First-principles data

1. monoclinic HfO5W in Pc, sheared by +3% between the [010] and [100] axes: DFT (PBE) theoretical smallest direct gap 1.037 eV